Simulation summary

Hg3AsSe4Br in P63mc | r²SCAN+rVV10 | energy spacing of the two uppermost valence bands: 0.25 eV
TlRuAcH6 in P3m1 | r²SCAN | energy spacing of the two uppermost valence bands: 0.89 eV
C16H12F2N2O in P-1 | r²SCAN+rVV10 | energy spacing of the two uppermost valence bands: 0.27 eV
Sc2NiBaS4 in Cmcm | r²SCAN | energy spacing of the two uppermost valence bands: 0.09 eV
ordered Cs0.5K0.5InCl2 in P2/m | r²SCAN+rVV10 | energy spacing of the two uppermost valence bands: 0.78 eV
BaB2Te2S6 in P-1 | r²SCAN+rVV10 | energy spacing of the two uppermost valence bands: 0.28 eV
C6H19N4O7P in P21 | r²SCAN+rVV10 | energy spacing of the two uppermost valence bands: 0.00 eV
BiSiF7 in P21 | r²SCAN | energy spacing of the two uppermost valence bands: 0.35 eV
Al2CuKCl8 in R-3 | r²SCAN+rVV10 | energy spacing of the two uppermost valence bands: 0.00 eV
AgNO3 in R3c | r²SCAN | energy spacing of the two uppermost valence bands: 0.00 eV
K2PbTeO6 in R3 | r²SCAN | energy spacing of the two uppermost valence bands: 0.00 eV
Zr3Sr2O8 in C2/m | r²SCAN | energy spacing of the two uppermost valence bands: 0.07 eV
MoW2Te4Se2 in P-6m2 | r²SCAN+rVV10 | energy spacing of the two uppermost valence bands: 0.04 eV
topaz-type Al2GeO4F2 | r²SCAN | energy spacing of the two uppermost valence bands: 0.00 eV
LiGeTe2 in P-1 | r²SCAN+rVV10 | energy spacing of the two uppermost valence bands: 0.03 eV
C26H20N2O2S4 in P-1 | r²SCAN+rVV10 | energy spacing of the two uppermost valence bands: 0.63 eV
HoMoO4Br in P-1 | r²SCAN | energy spacing of the two uppermost valence bands: 0.54 eV
cuspidine-type Ga2Nd4O9 | r²SCAN | energy spacing of the two uppermost valence bands: 0.00 eV
LiCdPO4 in Pnma | r²SCAN | energy spacing of the two uppermost valence bands: 0.00 eV
Na2Rh2GeO6 in C2/m | r²SCAN | energy spacing of the two uppermost valence bands: 0.02 eV
Fe(C4H4N8)(SCN)2·2H2O in P-1 | r²SCAN+rVV10 | energy spacing of the two uppermost valence bands: 0.05 eV
RbPN2 in C2/c | r²SCAN | energy spacing of the two uppermost valence bands: 1.34 eV
Rb3B6O10Br in R3m | r²SCAN | energy spacing of the two uppermost valence bands: 0.00 eV
SrLiRb2Cl5 in Cmc21 | r²SCAN+rVV10 | energy spacing of the two uppermost valence bands: 0.00 eV